Computed values

Task: estimate the HSE06 result for vanadium at the molybdenum position in La₂MoO₆ (lanthanum molybdenum oxide) (#14) (1-in-4 replacement).
Answer: substitutional energy 0.92 eV

Q: What does LDA give for the (100) surface of RbKMgH4 (I4mm) (4.1 Å film)?
A: The IP is 3.50 eV.

Q: What does r2SCAN give for Li2YO6I (R-3)?
A: The cell length a is 5.138 Å and the unit cell dimension c is 15.16 Å.

Q: What does PBEsol+D3(BJ) give for the (112̄0) surface of Ba1 Br1 P1 Sr1 (#160) (4.5 Å thick film)?
A: The conduction band minimum below the vacuum level is 1.94 eV.

Task: estimate the HSEsol+SOC result for the (112̄0) surface of RbMgIrCl₆ (rubidium magnesium iridium chloride) (#149) (12.5 Å thick film).
Answer: conduction band minimum below the vacuum level 4.65 eV

Q: What does LDA (VWN) give for As1 Cl1 Se1 (#12)?
A: The computed bandgap is 1.00 eV.

Q: What does PBEsol give for the (100) surface of MnFeCoNi intermetallic (#119) (6.9 Å thick film) (remark: doubtful)?
A: The workfunction is 4.72 eV.

Task: estimate the r2SCAN result for a P_As center in As2 Ga5 In2 Sb5 (#44) (1-in-4 replacement).
Answer: substitutional energy 0.09 eV

Q: What does PBEsol give for a Te_Se center (next to 3 Ba and 3 La) in BaLa₂Se₃ (barium lanthanum selenide) (#164) (1-in-12 replacement)?
A: The density of states N(E) averaged over approximately E_F ± 0.4 eV is 0.466 states/eV per atom.

Task: estimate the HSE06 result for Ge substituting for Al in Ba2ZnAl (R3m) (1 in 7).
Answer: density of states N(E) averaged over approximately E_F ± 0.4 eV 0.819 states/eV per atom

Task: estimate the PBEsol result for Zr₂ZnSi (zirconium zinc silicide) (#38).
Answer: transverse acoustic velocity v_T in polycrystalline form 3.546 km/s and Θ_D (elastic) 447.7 K

Task: estimate the HSE06 result for the (100) surface of ordered W₀.₂₅Mo₀.₇₅C (#31) (5.8 Å thick film) (remark: doubtful: it includes the strain energy of another functional's geometry).
Answer: surface energy σ 3.88 J m⁻²

Q: What does PBEsol give for a Cᵢ[0] center in Zr₃Co₂Cu₃ intermetallic (#157) (24-atom simulation cell)?
A: The density of states N(E) averaged over approximately E_F ± 0.4 eV is 0.733 states/eV per atom.

Q: What does PBEsol give for FeRu3CoNi2 (Amm2) (remark: doubtful)?
A: The density of states N(E) averaged over approximately E_F ± 0.4 eV is 1.326 states/eV per atom, the spin polarisation in the vicinity of the Fermi level is -1.94 % and the largest atomic spin magnetic moment is 2.188 μB.

Task: estimate the r2SCAN result for an Oᵢ[0] center in YInSe₂ (yttrium indium selenide) (#160) (28-atom simulation cell).
Answer: largest host-atom relaxation distance 1.410 Å

Q: What does r2SCAN give for In₂GaAl₃As₆ (indium gallium aluminum arsenide) (#156)?
A: The computed max. energy gap near E_F is 0.877 eV and the computed energy of the lowest unoccupied state relative to the highest occupied state is 0.877 eV.